Computed values

* orthorhombic Ta4Nb4MnFe [#65]: r2SCAN mean distance from Fe to its 8 nearest neighbours 2.699 Å
* Mn3Fe2RuNi3Ga3 [Imm2]: r2SCAN mean distance from Fe to its 8 nearest neighbours 2.479 Å